Computed values

hexagonal GdScO₃ (gadolinium scandium oxide) (P6₃cm) was studied in r2SCAN, where its bulk modulus equals 158 GPa.

Within r2SCAN, orthorhombic Al₃Zn₃Hf₂ (Pmmm) is found to have a volume of 16 Å³ per atom.

Within r2SCAN, the (0001) surface of Zr5BBi3 (P63/mcm) is found to have a work function of 3.3 eV.

Within r2SCAN, brownmillerite In₂Sr₂O₅ (Ima2) (remark: no self-trapped carrier was found) is found to have an electron self-trapping energy of 0.00 eV.

Within derived from HSE06, and from the study of self-trapping (r2SCAN, with the carrier's self-interaction removed), with any spin-orbit correction, hexagonal BaGa₂O₄ (barium gallate) (P6₃) is found to have a theoretical band gap, with any spin-orbit shift, less the depth of the self-trapped hole's level of 2.74 eV.

trigonal ordered Ga₀.₈₇₅Al₀.₁₂₅N (P3m1) was studied in r2SCAN+rVV10, where its volume equals 11 Å³ per atom.

GaAlAsP (R3m) was studied in HSE06, where its theoretical least direct gap equals 2.15 eV and its theoretical band gap with spin-orbit coupling equals 2.00 eV.

rock salt lanthanum monophosphide was studied in RPA on RPBE's orbitals, for r2SCAN's lowest face, where its surface energy by the RPA equals 0.81 J/m².

Within r2SCAN, the (102) surface of Ba7SrW8O32 (I-4) is found to have a surface energy of 0.5 J/m².

Mn10Sn3Ge3 (P-62m) was studied in r2SCAN, where its formation energy equals 0.0 eV per atom.

Within HSE06, triclinic TiAgF₆ (P1̄) is found to have a theoretical least direct gap of 2.98 eV.

Within r2SCAN, B2 ZrPd (Pm-3m) is found to have a density of 8.82 g/cm³, an energy above competing phases of 103 meV/atom, a cohesive energy of 5.47 eV/atom and a states at Fermi level of 1.08 per eV per atom.